First-principles data

According to r2SCAN, YCl [R-3m, rhombohedral] has a volume of 29 Å³ per atom.
At the PBEsol level, B2 RhAl [Pm-3m] (+1% biaxial strain in the (111) plane) shows a volume of 13 Å³ per atom.
According to PET-OMat-S+D3(BJ) (machine-learned potential), CdZn2O3 [P3m1] has a volume of 14 Å³ per atom.
At the HSE06 level, ordered In0.25Al0.5Ga0.25As0.25Sb0.75 [Pm, monoclinic] shows a volume of 29 Å³ per atom.